When BeGa2SnAs4 (I-4) (carriers: electrons) is calculated with PBEsol, with HSE06's band energies (remark: not converged), the electron mobility μ$_{e}$ along the most favorable axis, from full electron–phonon matrix elements is 2400 cm2/V·s, the basal-plane electron mobility (tetragonal, trigonal or hexagonal crystal) is 2400 cm2/V·s, the electron mobility μ$_{n}$ parallel to c (tetragonal, trigonal or hexagonal symmetry) is 2300 cm2/V·s, the product of the electron mobility and the 3/2 power of the relative DOS effective mass is 310 cm2/V·s and the momentum relaxation time τ$_{m}$ of electrons is 220 fs. When boron monosulfide (P$\bar{3}$m1) (carriers: electrons) is calculated with PBEsol, with HSE06's band energies, the electron mobility μ$_{e}$ along the most favorable axis, from full electron–phonon matrix elements is 230 cm2/V·s, the in-plane electron mobility (ab plane) is 230 cm2/V·s, the electron mobility μ$_{n}$ parallel to c (tetragonal, trigonal or hexagonal symmetry) is 110 cm2/V·s, the product of the electron mobility and the 3/2 power of the relative DOS effective mass is 850 cm2/V·s, the momentum relaxation time τ$_{m}$ of electrons is 48 fs and the magnitude of the Seebeck coefficient at an electron concentration of 10¹⁸ cm⁻³ in that model is 560 uV/K. When aluminum antimonide (F$\bar{4}$3m) (carriers: electrons) is calculated with PBEsol, with HSE06's band energies, the electron mobility μ$_{e}$ along the most favorable axis, from full electron–phonon matrix elements is 360 cm2/V·s, the product of the electron mobility and the 3/2 power of the relative DOS effective mass is 550 cm2/V·s, the momentum relaxation time τ$_{m}$ of electrons is 71 fs, the magnitude of the Seebeck coefficient at an electron concentration of 10¹⁸ cm⁻³ in that model is 460 uV/K, the acoustic-phonon resistivity share ρ$_{ac}$/ρ for electrons (nearest 5%) is 35 % and the DOS effective mass m*$_{d}$ of electrons with HSE06 band energies is 1.34 m_e. When ZnGe4Te5 (P3m1) (carriers: electrons) is calculated with PBEsol, with HSE06's band energies (remark: not converged), the electron mobility μ$_{e}$ along the most favorable axis, from full electron–phonon matrix elements is 270 cm2/V·s and the basal-plane electron mobility (tetragonal, trigonal or hexagonal crystal) is 270 cm2/V·s.